{"formula": "RhAl", "sg": "#221", "case": "randomly distributed H interstitials, 11.8 per 100 lattice sites, atoms at rest, averaged over directions", "xc": "r2SCAN + Kubo-Greenwood on PBEsol geometries", "remark": "not checked against measurements", "residual resistivity ρ_0 [micro-ohm cm]": 46.4, "specific residual resistivity of the defects ρ_0/c [μΩ cm per % of sites]": 3.9}
{"formula": "SrPd2Si2", "sg": "#139", "case": "r2SCAN structure", "xc": "LAK + Boltzmann transport with a constant mean free path", "remark": "not checked against measurements", "orbital contribution to the transverse MR ratio (3-axis avg., B·λ = 100 T·nm) [%]": 1.2, "orbital contribution to the transverse MR ratio (3-axis avg., B·λ = 1000 T·nm) [%]": 33, "orbital contribution to the longitudinal magnetoresistance at Bλ = 100 T nm, averaged over x, y and z [%]": 0.71, "orbital contribution to the longitudinal magnetoresistance at Bλ = 1000 T nm, averaged over x, y and z [%]": 17}
{"formula": "amorphous phase of InGaZnO4 (270 K/ps quench)", "case": "O atom (bonded to 1 In and 3 Zn; 2.80 Å from the defect) at an O vacancy holding two H (charge 0; as two H on metals; the missing O was bonded to 2 In and 2 Zn; nearest metals Zn at 1.8 Å, Zn at 2.0 Å, In at 2.2 Å, Ga at 3.4 Å and Ga at 3.5 Å)", "xc": "HSE06 on r2SCAN geometries", "remark": "such values missed their lab check; a learned potential made the glass; includes a lasting rearrangement of the glass; the sign means little, as η is near 1", "¹⁷O quadrupolar coupling constant C_Q [MHz]": -1.35}
{"formula": "the gas-phase reaction Co(nacnac)3 → Co(nacnac)2 + nacnac", "case": "nacnac: N,N'-dimethyl-2,4-pentanediiminato", "xc": "a collision-limit estimate on ωB97M-V//PBE0-D3(BJ)", "remark": "not checked against measurements; the functionals disagree widely; at the collision or kT/h limit", "upper-limit estimate of log10(k_∞ / s⁻¹) at T = 400 °C": 13.1}
{"formula": "OH-terminated α-cristobalite SiO2(101), 4.9 single SiOH/nm²", "case": "reaction O-H* + Ir(EtCp)(cod) → O-Ir(cod)* + EtCpH (first ligand exchange; cod = 1,5-cyclooctadiene), 1.63 nm² cell", "xc": "ωB97M-V//r2SCAN+rVV10", "remark": "r2SCAN+rVV10 missed its lab check on barriers; the saddle may be that of another motion", "E_a (relative to the adsorbed state) [eV]": 1.68, "transition-state energy relative to the separated reactants [eV]": 0.66, "reverse activation energy from the adsorbed products [eV]": 0.55, "ΔE‡_overall, largest rise from any state to a subsequent one, desorption step included [eV]": 2.67}
{"formula": "reaction SiH(OSiH3)(g) → Si(OSiH3)(g) + H(g)", "xc": "B2GP-PLYP-D3(BJ)//ωB97X-D3(BJ)", "remark": "not checked against measurements", "BDE at 0 K [eV]": 3.04}
{"formula": "NiAl (110) surface, bare before adsorption, with 13.0 × 10¹⁴ S atoms/cm² adsorbed", "case": "0.92 nm² cell", "xc": "r2SCAN+rVV10", "remark": "a rebuilt layer, which a real surface needn't reach", "mean Bader charge on the unmodified surface, lifted Al bonded to 4 added S [e]": 1.51, "mean net Bader charge after modification, lifted surface Al atoms bonded to 4 added S atoms [e]": 2.34}
{"formula": "RuAl", "sg": "#221", "case": "Ar hopping between interstitial positions", "xc": "RPBE + harmonic transition-state theory on rescaled r2SCAN geometries and vibrations", "remark": "not checked against measurements; the small cell strains the interstitial, raising its energy; the small cell strains the saddle, raising its energy; the barrier differs much at the rougher settings that chose the path; rough, as the barrier is comparable to kT; most of the impurity would be trapped at vacancies, so a measured diffusivity would be lower", "log₁₀ D (D in m²/s) at 100 °C": -9.6, "log₁₀ D (D in m²/s) at 400 °C": -8.4, "log₁₀ D (D in m²/s) at 800 °C": -7.9, "diffusion E_a (local Arrhenius slope, 400 °C) [eV]": 0.19, "base-10 logarithm of the Arrhenius prefactor for diffusion in m²/s at 400 °C": -7.0}
{"formula": "aqueous conversion of [CrO2F2] (tetrahedral, singlet) to [CrO2F2(H2O)2] (octahedral, singlet)", "case": "balanced by liquid water", "xc": "r2SCAN-D4/SMD//B3LYP-D4 with no outer waters", "remark": "not checked against measurements", "ΔG° at 25 °C [kJ mol⁻¹]": 3.9}
{"formula": "amorphous Al2O3 with 7.2 F per nm²", "case": "surface Al atom (bonded to F and 3 O, and to F of the adsorbate; 3.5 Å below the adsorbate-free surface's top heavy atom) beside reacted MoF6 (turned into F6MoO (with O from the slab, on Al)), coverage 0.90 per nm²", "xc": "r2SCAN+rVV10", "remark": "one small patch, and a learned potential made the glass; the surface is metastable, as it has a lower form; other products may be lower", "r(Al-F) [Å]": 1.77, "minimum bond distance r_min(Al–O) [Å]": 1.80, "largest bonded Al–O distance [Å]": 1.83, "Al(surface)-F(adsorbate) bond distance [Å]": 1.78}
{"formula": "clean Si(001)-2×1, with its top layer of P", "case": "neutral Sn atom on Si's site, 2.36 nm² cell", "xc": "r2SCAN+rVV10", "remark": "its k-points omit Γ, so the gap may be too wide", "highest occupied level of the slab (with Sn in the sixth atomic layer, relative to vacuum) [eV]": -5.83, "lowest unoccupied level of the slab (with Sn in the sixth atomic layer, relative to vacuum) [eV]": -4.65, "highest occupied level of the slab (with Sn in the ninth atomic layer, relative to vacuum) [eV]": -5.83, "lowest unoccupied level of the slab (with Sn in the ninth atomic layer, relative to vacuum) [eV]": -4.65}
{"formula": "interstitial F at the coincidence interface of NiAl(110) with O-terminated α-quartz SiO2(0001)", "case": "one solute atom per 1.74 nm², matched at 15:8 surface cells, rotated by 30°, SiO2 strained by 2.9% and 0.8%", "xc": "r2SCAN", "remark": "this method missed its lab check; an idealized interface, with no sites tried inside the SiO2; the partner has distorted; the fracture surfaces are metastable; the conductor would break within itself first; the bare oxygen-rich face may have a lower form", "Rice-Wang change in work of separation per solute atom, solute on the NiAl fracture surface (negative if embrittling) [eV]": -1.22, "change in work of separation per unit area, solute on the NiAl fracture surface [J/m^2]": -0.11}